Calculated properties

amorphous In-Ga-Zn oxide (In:Ga:Zn = 1:1:2), O atom (bonded to 3 In and 1 Zn at 1.90 to 2.52 Å), defect-free, quenched sample 8 / r2SCAN with semicore states (remark: such values missed their lab check; a learned potential made the glass) / ¹⁷O quadrupolar coupling constant C_Q -2.09 MHz
amorphous Ga-Zn oxide (Ga:Zn = 1:5), O atom (bonded to 4 Zn; 3.66 Å from the defect) at interstitial H (charge -1; as a hydroxyl; nearest metals Zn at 2.2 Å, Zn at 2.3 Å, Zn at 2.3 Å, Zn at 2.4 Å and Zn at 2.5 Å) / HSE06 on r2SCAN geometries (remark: such values missed their lab check; a learned potential made the glass; it may ionize in a larger cell; metals trap two of the electrons, and in HSE06 such forms are almost never as stable as charge +1) / ¹⁷O quadrupolar coupling constant C_Q 2.08 MHz
a-InGaO (In:Ga = 3:1), O atom (neighbours Ga at 1.96 Å (which has 4 O), Ga at 1.97 Å (4 O), In at 2.17 Å (4 O); 2.24 Å from the defect) at an O vacancy (charge +2; the missing O was bonded to 3 In and 1 Ga; nearest metals Ga at 2.0 Å, In at 2.3 Å, In at 2.7 Å, In at 2.8 Å and In at 3.1 Å) / r²SCAN (remark: such values missed their lab check; a learned potential made the glass; the sign means little, as η is near 1) / ¹⁷O quadrupolar coupling constant C_Q 5.03 MHz / EFG asymmetry parameter η 0.89
amorphous indium gallium zinc oxide with an atomic ratio of In:Ga:Zn = 1:4:1, O atom (bonded to 3 Ga; 3.92 Å from the defect) at interstitial H (charge +1; as a hydroxyl; nearest metals Ga at 2.4 Å, Zn at 2.5 Å, Ga at 3.1 Å, Ga at 3.2 Å and Ga at 3.3 Å) / LAK on r2SCAN geometries (remark: such values missed their lab check; a learned potential made the glass; includes a lasting rearrangement of the glass) / ¹⁷O quadrupolar coupling constant C_Q 5.93 MHz
amorphous indium gallium zinc oxide with an atomic ratio of In:Ga:Zn = 4:1:1, O atom (bonded to 3 In and 1 Zn; 3.64 Å from the defect) at an O vacancy (charge +2; the missing O was bonded to 2 In and 1 Ga; nearest metals Ga at 2.2 Å, In at 2.3 Å, In at 2.4 Å, Zn at 3.0 Å and In at 3.0 Å) / LAK on r2SCAN geometries (remark: such values missed their lab check; a learned potential made the glass; includes a lasting rearrangement of the glass) / ¹⁷O quadrupolar coupling constant C_Q 2.85 MHz
a-InZnO (In:Zn = 1:3), O atom (bonded to 1 In and 3 Zn; 3.50 Å from the defect) at interstitial H (charge +1; as a hydroxyl; nearest metals Zn at 2.4 Å, Zn at 2.5 Å, Zn at 2.7 Å, In at 2.8 Å and Zn at 3.0 Å) / r²SCAN (remark: such values missed their lab check; a learned potential made the glass) / ¹⁷O quadrupolar coupling constant C_Q -1.71 MHz / EFG asymmetry parameter η 0.36
a-InGaO (In:Ga = 1:5), O atom (bonded to 2 In and 2 Ga; 2.83 Å from the defect) at an O vacancy (charge 0; the missing O was bonded to 1 In and 2 Ga; nearest metals In at 1.4 Å, Ga at 1.5 Å, Ga at 2.5 Å, In at 3.4 Å and Ga at 3.6 Å) / LAK on r2SCAN geometries (remark: such values missed their lab check; a learned potential made the glass) / ¹⁷O quadrupolar coupling constant C_Q 2.27 MHz
a-InZnO (In:Zn = 1:1), O atom (bonded to 1 In and 2 Zn; 3.42 Å from the defect) at interstitial H (charge +1; as a hydroxyl; nearest metals In at 2.6 Å, In at 2.6 Å, In at 2.8 Å, Zn at 2.9 Å and Zn at 3.1 Å) / LAK on r2SCAN geometries (remark: such values missed their lab check; a learned potential made the glass) / ¹⁷O quadrupolar coupling constant C_Q 4.64 MHz
amorphous In-Ga-Zn oxide (In:Ga:Zn = 1:3:2), O atom (bonded to 2 Ga and 1 Zn at 1.83 to 1.95 Å), defect-free, quenched sample 6 / r2SCAN with semicore states (remark: such values missed their lab check; a learned potential made the glass) / ¹⁷O quadrupolar coupling constant C_Q 5.68 MHz
In₂O₃ in the amorphous phase, O atom (bonded to 4 In; 3.75 Å from the defect) at interstitial H (charge -1; as H on metal; nearest metals In at 1.9 Å, In at 2.0 Å, In at 2.9 Å, In at 3.3 Å and In at 3.4 Å) / LAK on r2SCAN geometries (remark: such values missed their lab check; a learned potential made the glass; the structure isn't a minimum in HSE06; usually not the lowest form at this charge) / ¹⁷O quadrupolar coupling constant C_Q 1.80 MHz
amorphous In-Ga-Zn oxide (In:Ga:Zn = 3:1:2), O atom (bonded to 2 In and 2 Zn; 3.07 Å from the defect) at an O vacancy holding two H (charge +2; as one H on metal and a hydroxyl; the missing O was bonded to 1 In and 2 Zn; nearest metals Zn at 1.9 Å, Zn at 2.0 Å, In at 2.1 Å, In at 3.3 Å and Ga at 3.4 Å) / r²SCAN (remark: such values missed their lab check; a learned potential made the glass) / ¹⁷O quadrupolar coupling constant C_Q 2.75 MHz / EFG asymmetry parameter η 0.69
amorphous indium gallium zinc oxide with an atomic ratio of In:Ga:Zn = 1:3:6, O atom (bonded to 2 Ga and 1 Zn; 3.56 Å from the defect) at an O vacancy (charge +2; the missing O was bonded to 1 Ga and 3 Zn; nearest metals Ga at 2.0 Å, Zn at 2.1 Å, Zn at 2.7 Å, Zn at 2.8 Å and Ga at 3.4 Å) / HSE06 on r2SCAN geometries (remark: such values missed their lab check; a learned potential made the glass) / ¹⁷O quadrupolar coupling constant C_Q 4.46 MHz
a-GaZnO (Ga:Zn = 1:2), O atom (bonded to 3 Zn; 3.06 Å from the defect) at an O vacancy holding one H (charge -1; as H on metal; the missing O was bonded to 1 Ga and 3 Zn; nearest metals Zn at 1.3 Å, Ga at 1.7 Å, Zn at 2.0 Å, Zn at 2.1 Å and Zn at 3.2 Å) / r²SCAN (remark: such values missed their lab check; a learned potential made the glass; it may ionize in a larger cell; metals trap two of the electrons, and in HSE06 such forms are almost never as stable as charge +1) / ¹⁷O quadrupolar coupling constant C_Q 3.37 MHz / EFG asymmetry parameter η 0.43
a-GaZnO (Ga:Zn = 1:1), O atom (bonded to 2 Ga and 1 Zn; 2.10 Å from the defect) at interstitial H (charge +1; as a hydroxyl; nearest metals Zn at 2.4 Å, Ga at 2.4 Å, Zn at 2.4 Å, Ga at 2.6 Å and Zn at 3.0 Å) / LAK on r2SCAN geometries (remark: such values missed their lab check; a learned potential made the glass) / ¹⁷O quadrupolar coupling constant C_Q 4.01 MHz
a-GaZnO (Ga:Zn = 2:1), O atom (bonded to 3 Ga; 2.87 Å from the defect) at an O vacancy (charge 0; the missing O was bonded to 2 Ga and 1 Zn; nearest metals Ga at 1.2 Å, Ga at 1.5 Å, Zn at 2.7 Å, Ga at 3.5 Å and Zn at 3.6 Å) / HSE06 on r2SCAN geometries (remark: such values missed their lab check; a learned potential made the glass; includes a lasting rearrangement of the glass) / ¹⁷O quadrupolar coupling constant C_Q 6.00 MHz
amorphous In-Ga-Zn oxide (In:Ga:Zn = 2:1:3), O atom (bonded to 2 In, 1 Ga and 1 Zn; 2.75 Å from the defect) at interstitial H (charge -1; as H on metal; nearest metals In at 1.9 Å, In at 2.5 Å, In at 2.5 Å, Zn at 2.5 Å and Ga at 2.7 Å) / HSE06 on r2SCAN geometries (remark: such values missed their lab check; a learned potential made the glass; usually not the lowest form at this charge) / ¹⁷O quadrupolar coupling constant C_Q 2.44 MHz